Calculated properties

crystal  space group  system  theory  remark  result
a-Si$_3$N$_4$ with 4.3 NH$_2$ sites/nm² and 4.3 NH sites/nm²  -  band of the rock of NH2 bonded to Si (the higher in wavenumber of 2 such; one mode per cell) at the reacting site before the step N-H* + SiMe3(NMe2) → N-SiMe3* + HNMe2, cell area 1.2 nm²  rev-vdW-DF2  such values missed their lab check in r2SCAN+rVV10; one small patch, and a learned potential made the glass  band position (harmonic approximation) 926 cm⁻¹
the reaction Al(Me-amd)(C2H5)2* → Al(C2H5)2* + Me-amd* on Al/Cu-terminated θ-CuAl2(101)  -  Me-amd: N,N'-dimethylacetamidinate  harmonic transition-state theory on RPBE//rev-vdW-DF2  the reactant is unbound in this method, so this means little  log10(k$_f$/s⁻¹) at 200 °C 11.1; log10(k$_f$/s⁻¹) at 300 °C 11.5; log10(k$_f$/s⁻¹) at 400 °C 11.7
diamond (carbon)  -  $\mathrm{Re_{C}}$ center, charge +1, spin 1, about Td symmetry, nucleus: C with 4 C at 1.54 Å, 3.57 Å from the atom with the most spin, mean of 6 alike  r2SCAN on HSE06 geometries  in a test radical the isotropic part was over 25% off the all-electron value  isotropic ¹³C hyperfine coupling constant 0.15 MHz; dipolar part of the ¹³C hyperfine interaction, (A∥ − A$_{iso}$)/2 0.43 MHz
hydroxylated monoclinic HfO2(-111), with 2.3 terminal OH and 2.3 bridging OH per nm²  -  C atom (in C6H15HfN2; bonded to 3 H and N; one of 2 alike) of the adsorbed product of the step O-Hf(NEtMe)3* → O-Hf(NEtMe)(NMeCHMe)* + HNEtMe (earlier: Hf(NEtMe)4 binds at O-H and loses NEtMe as HNEtMe), coverage 0.76 per nm²  HSE06 ΔSCF on r2SCAN+rVV10 geometries  not checked against measurements; the product may have lower forms  C 1s CLS referenced to C bonded to 3 H and N in free Hf(NMeEt)4, average of 4 like atoms -0.21 eV
OH-terminated AlN(0001) with H$_2$O replacing OH on one in four of the top Al atoms  -  Cl atom (no bond to the surface; accepting 3 H bonds from O) of reacted HCl (split into Cl (with no bond to the surface) and H (on O)), areal coverage of 1.00 per square nanometer  PBEsol ΔSCF on r2SCAN+rVV10 geometries  not checked against measurements; the slab has an unscreened polarization field; the surface is metastable, as it has a lower form; other products may be lower  E$_B$(Cl 2p3/2) − E$_B$(Cl 2p3/2, Cl bonded to H in HCl gas) -4.68 eV
clean W(110)  -  band of the bend of CH bonded to two C and W (mixed with the C-C stretch of CH bonded to two C and W; the 4th highest in wavenumber of 7 such; 2 modes per cell) at the reacting site after the step aniline → NHPh* + H* (aniline dissociates at a bond to H), cell area 1.1 nm²  r2SCAN+rVV10  such values missed their lab check in r2SCAN+rVV10; the product may have lower forms  harmonic vibrational frequency of the band's lowest mode 954 cm⁻¹; ν̃_harm of the band's highest-wavenumber component 974 cm⁻¹
Zn$_2$SnO$_4$ (P$_{4122}$) with 6.25% of the Zn sites occupied by Ta (1.5×10²¹ cm⁻³)  -  neutral dopants periodically arranged on sites of symmetry 1 with 6-fold oxygen coordination, undoped lattice constants from r2SCAN, SOC omitted  r2SCAN  not checked against measurements; its carriers are neither clearly free nor bound  theoretical mean position of the second-lowest minority-spin-channel impurity band within the gap with respect to the valence-band top 1.79 eV; theoretical onset of the second-lowest minority-spin impurity band within the bandgap above E$_{VBM}$ 1.39 eV; theoretical upper band edge of the second-lowest minority-spin defect band in the gap, relative to the valence band top 1.89 eV; filling of the second-lowest spin-minority impurity band within the gap 100 %; Ta-projected weight of the second-lowest minority-spin IB in the gap 6 %; contribution of the neighbors of Ta to the second-lowest minority-spin impurity band in the gap 30 %
Si diffusion along the coincidence interface of Rh(111) with Ta-terminated WC-type TaN(0001)  -  matched at 16:13 surface cells, rotated by 13.9°, TaN strained by 1.5% and 1.5%  RPBE  the same calculation in r2SCAN missed its lab check; an idealized interface  substitutional Si energy relative to the most stable Si site there 0.00 eV
O vacancy near the interface of nitrided SiO2 on 4H-SiC(11-20)  -  a-SiO$_2$ side, 2.0 Å from interface 1, site with 2 Si nearest neighbors  HSE06  one site in one model; one charge is only metastable; this method missed its lab check  Fermi level above the 4H-SiC VBM at which charge states +2 and 0 have equal formation energy -0.13 eV; +2/0 defect level measured down from the conduction-band bottom of 4H-SiC 3.26 eV; E$_t$ − E$_v$ (+2/0), a-SiO$_2$ 2.42 eV; trap level (+2/0) below E$_C$ of a-SiO$_2$ 5.05 eV; Fermi level above the 4H-SiC VBM at which charge states +1 and 0 have equal formation energy -0.84 eV; +1/0 defect level measured down from the conduction-band bottom of 4H-SiC 3.98 eV
aluminum antimonide  F$\bar{4}$3m, #216  primary Al recoil, PKA bonded to 4 Sb, 144-atom supercell, T = 0 K, recoil about 3° off [111] and 3° from the direction to a bonded neighbor, impact parameter 0.1 Å with the Sb atom 2.7 Å ahead  r2SCAN molecular dynamics  not checked against measurements  displacement threshold energy E$_d$ for creating a stable defect of any kind 12.5 eV; E$_d$ (Frenkel defect, not necessarily of the primary knock-on atom) 12.5 eV
bare GaAs(110) following fluorine adsorption, 4.4 × 10¹⁴ cm⁻² F added  -  1.35 nm² surface cell  r2SCAN+rVV10  a rebuilt layer, which a real surface needn't reach; this method missed its lab check on level shifts  VBM of the upper half of the slab vs. vacuum -6.12 eV; conduction band edge of the slab's upper half on the absolute (vacuum) scale -4.70 eV
SiH2(NHtBu)2 adsorbed on bare Pd(111)  -  coverage 0.61 per nm², reacted: split into SiC8H20N2 (on Pd) and 2 × H (on Pd), 2 Si-H bonds opened  r2SCAN+rVV10  -  Bader charge of the adsorbate, summed over its original atoms 0.83 e; adsorption-induced work function change -1.18 eV
Gd-on-Hf substitutional defect at a head-to-tail 90° domain wall parallel to (011) in polar o-phase (Pca21) Hf$_{0.5}$Zr$_{0.5}$O$_2$  -  a twin that exchanges b and c, by the operation (a,c,b), cations ordered in planes that alternate along a, charge -1, defect at (0, 0, 0) of the non-polar parent's cell, one defect per 75 Å² of wall, wall moving with oxygen staying in its cation tetrahedron  LDA on r2SCAN+rVV10 geometries  not checked against measurements; the periodic cell distorts the wall's potential step; the wall slides freely from some places; uncorrected for its images' field, which can attract the wall  highest overall energy barrier for domain-wall motion past the defect in the easier direction 0.296 eV; overall DW propagation barrier across the defect site (harder direction) 0.376 eV
bare (0001)-oriented slab of hexagonal La$_2$O$_3$  -  O atom (in OH; bonded to H, and to 3 La of the surface; donating an H bond to O) of reacted H2O2 (split into 2 × OH (on La)), areal coverage of 0.83 per square nanometer  r2SCAN ΔSCF on r2SCAN+rVV10 geometries  its lab check passed, but had no case like this; the substrate's O line converged slowly; other products may be lower  O 1s CLS in the initial-state approximation, relative to the substrate peak 0.92 eV
3C-silicon carbide  F$\bar{4}$3m, #216  $\mathrm{Cu_{Si}}$ center, 3C polytype, charge -1, spin 1, about C3v symmetry, nucleus: Cu with 4 C at 1.99 to 2.02 Å, part of the defect and with the most spin  r2SCAN on HSE06 geometries  -  spin density integrated over the atom's Voronoi cell 0.570 electrons
α-quartz SiO2(10-10) with 7.6 vicinal silanols per nm²  -  ordered monolayer of the aminosilane C10H17NSi (O-H* + R-SiMe2(NMe2) → O-SiMe2R* + HNMe2, R = phenyl), 2.55 molecules per nm², 2 per cell  rev-vdW-DF2  this kind of calculation missed its lab check  height of the monolayer's topmost atom above that of the uncoated surface, excluding hydrogen atoms 5.1 Å